Calculated properties

We ran rVV10 on a two-dimensional (2D) nanosheet of PdTeO3 (No. 11) (2 layers) and found that its ionization potential (IP) is 4.72 eV.
We ran HISS on Ni5Pt2Fe3 (No. 123) and found that its N(E) within ~0.4 eV of EF is 0.344 states/eV per atom, its DOS spin polarization near EF is -36.88 % and its maximum local spin moment is 3.441 Bohr magnetons.
We ran DFT-r2SCAN on a neutral Sn-on-Cd antisite in ilmenite CdSnO3 (R-3) (40-atom cell) and found that its mean outward relaxation of the nearest neighbours around the defect is 0.027 angstrom and its maximum displacement of a host atom from its unrelaxed position is 0.060 angstrom.
When a (110)-oriented AlZn surface (No. 123) (6.0 Å film) is calculated with SOGGA, the N(E) within ~0.2 eV of EF is 0.448 states/eV per atom.
We ran DFT-r2SCAN on a (100)-oriented NbZrN surface (No. 129) (9.9 Å film) and found that its N(E) within ~0.2 eV of EF is 0.499 states/eV per atom.
When YScTa2Ir4Sb3P (Pm) is calculated with DFT-r2SCAN, the cell volume per atom is 20.3 Å³ per atom.
We ran DFT-PBEsol on a substitutional Ga impurity at the Mn site in MnN (manganese mononitride) (No. 139) (1 in 16) and found that its N(E) within ~0.4 eV of EF is 0.515 states/eV per atom, its DOS spin polarization near EF is -3.77 %, its M_tot per cell is 3.267 Bohr magnetons and its maximum local spin moment is 2.828 Bohr magnetons.
When the (100) surface of RuPt4Pd3 (I4/mmm) (5.8 Å film) is calculated with DFT-r2SCAN, the vacuum work function is 5.30 eV.
When a substitutional Co impurity at the Fe site in Al3FeSi2 (No. 108) (1 in 4) is calculated with optB88-vdW (remark: doubtful: it includes the strain energy of another functional's geometry), the energy of substitution is 0.12 eV.
We ran DFT-r2SCAN on a (110)-oriented AlIrRuZr surface (No. 216) (8.8 Å film) and found that its average nearest-neighbor distance is 2.651 angstrom, its film thickness measured between the outermost atomic centers is 6.878 angstrom and its shortest interatomic distance d_min is 2.600 angstrom.
When a (100)-oriented PdLaGeP surface (No. 129) (6.2 Å film) is calculated with DFT-r2SCAN, the γ_surf is 1.26 J m-2.
When a substitutional Cl impurity at the Se site in Zr2Se (No. 194) (1 in 8) is calculated with MS-B86bl (remark: doubtful: it includes the strain energy of another functional's geometry), the energy of substitution is 1.25 eV.